Calculated properties

r²SCAN+rVV10 run on a free-standing (001) film of 6 cation layers cut from polar orthorhombic (Pca21) HfO2, polar axis c, 1×2 cell, with 1 × (OH⁻ added on the positive face and H⁺ added on the negative face) per 52 Å² cell (remark: not checked against measurements; sensitive to the arrangement of H; the k-mesh can miss a band edge) finished: ionization potential (IP) on the positive-polarization side = 8.05 eV, IE of the P⁻ face = 7.29 eV, P+ surface electron affinity = 3.75 eV, electron affinity E_vac − E_C on the side with negative bound polarization charge = 2.99 eV, calculated electronic band gap (counting any surface states) = 4.3 eV
one-shot HSE06 on r²SCAN+rVV10 orbitals and geometries run on vacuum-separated ZrO2 (100) slab containing 8 cation planes and constructed from the tetragonal structure (space group P42/nmc), indexed with a = 3.6 Å, b = 3.6 Å, c = 5.2 Å, 3 × (O → NH) per 37 Å² on each surface (remark: this method missed its lab check; it may have no barrier to the lower form; sensitive to the arrangement of H; only metastable; the k-mesh can miss a band edge) finished: ionisation potential from the bulk valence band maximum at the higher-vacuum-level face = 6.42 eV, ionisation energy from the bulk band edge (face with the lower vacuum level) = 6.33 eV
one-shot HSE06 on r²SCAN+rVV10 orbitals and geometries run on free-standing rutile (P42/mnm) TiO2(101) slab with 6 cation layers, lateral cell dimensions optimized, as-cut areas used, no adsorbates (remark: not checked against measurements; the k-mesh can miss a band edge) finished: two-surface average ionization energy (IE) = 7.68 eV
r²SCAN+rVV10 run on vacuum-separated Hf0.5Zr0.5O2 (112) slab containing 8 cation planes and constructed from the tetragonal structure (space group P42/nmc), indices defined for lattice constants 3.6, 3.6, 5.2 Å, hafnium and zirconium occupying alternate planes, double-sided adsorption with 3 H2O per side in a 37 Å² cell (remark: the same calculation in HSE06 missed its lab check; it may have no barrier to the lower form; some molecules are loosely bound and turn easily; sensitive to the arrangement of H; only metastable; the k-mesh can miss a band edge) finished: IP (bulk VBM, average of both sides) = 7.20 eV